{"compound": "a-InGaZnO4 at a low density of 5.53 g/cm³", "system": "Zn atom (neighbours O at 1.89, 2.16, 2.19 and 2.29 Å; H at 1.63 Å; nearest metal In at 2.92 Å; 1.63 Å from the defect) at interstitial H (charge -1; as H on metal; nearest metals Zn at 1.6 Å, In at 2.0 Å, Zn at 3.2 Å, Zn at 3.3 Å and In at 3.7 Å)", "method": "LAK on r²SCAN geometries", "remark": "such values missed their lab check; a learned potential made the glass; usually not the lowest form at this charge", "⁶⁷Zn quadrupole coupling C_Q (eQV_zz/h) [MHz]": -25.7, "EFG asymmetry parameter η": 0.76}